Computed values

1. OsMn4Ta in F-43m: DFT (PBEsol) bulk modulus 319 GPa